* Li$_2$ZnGeO$_4$ in Pc: r2SCAN elastic constant (C46) 1.0 GPa
* CaLaGa3S7 in P21: r2SCAN elastic constant (C11) 92.7 GPa, elastic constant (C12) 28.0 GPa, elastic constant (C13) 28.4 GPa, elastic constant (C22) 90.2 GPa, elastic constant (C23) 46.0 GPa, elastic constant (C33) 89.2 GPa
* zinc vanadium oxide Zn$_4$V$_2$O$_9$ in P2$_1$: r2SCAN elastic constant (C44) 37.9 GPa, elastic constant (C55) 38.4 GPa, elastic constant (C66) 30.5 GPa, elastic constant (C15) 12.5 GPa, elastic constant (C25) 10.8 GPa, elastic constant (C35) 4.3 GPa
* Mg2SnGeN4 in Pmn21: r2SCAN elastic constant (C44) 77.5 GPa, elastic constant (C55) 68.3 GPa, elastic constant (C66) 63.8 GPa